First-principles data

compound & space group & case & method & result \\
\hline
tetragonal ZrPt$_{5}$As & P4/mmm & - & HSE06 & electronic density of states near the Fermi level (within about 0.4 eV) 0.295 states/eV per atom \\
CuMn2Se4 & I41/amd & Co substituting for Mn, 1 in 8 & r2SCAN & electronic density of states near the Fermi level (within about 0.4 eV) 0.371 states/eV per atom; spin polarization near the Fermi level 83.57 %; total spin magnetic moment of the cell 24.05 Bohr magnetons; maximum local spin moment 3.884 Bohr magnetons \\
θ-Al2Cu & I4/mcm & - & M11-L & electronic density of states near the Fermi level (within about 0.4 eV) 0.318 states/eV per atom \\
tetragonal YbBi$_{2}$O$_{4}$Cl & P4/mmm & neutral point defect V$_{Yb}$, periodic cell with 32 atoms & TPSS & electronic density of states near the Fermi level (within about 0.4 eV) 0.626 states/eV per atom \\
orthorhombic Nb$_{4}$WCr$_{3}$N$_{4}$ & Amm2 & - & r2SCAN & electronic density of states near the Fermi level (within about 0.4 eV) 0.347 states/eV per atom \\
Ca2BN & C2/m & neutral Ca vacancy (3-fold site), 24-atom cell & PBEsol & electronic density of states near the Fermi level (within about 0.4 eV) 0.336 states/eV per atom \\
hexagonal ScAuIn & P$\bar{6}$2m & - & r2SCAN & electronic density of states near the Fermi level (within about 0.4 eV) 0.355 states/eV per atom \\
tetragonal PtNiCu$_{2}$ & I4/mmm & point defect Rh$_{Ni}$, 1-in-8 replacement & BEEF-vdW & electronic density of states near the Fermi level (within about 0.4 eV) 1.339 states/eV per atom; spin polarization near the Fermi level -8.91 %; total spin magnetic moment of the cell 1.498 Bohr magnetons; maximum local spin moment 0.179 Bohr magnetons \\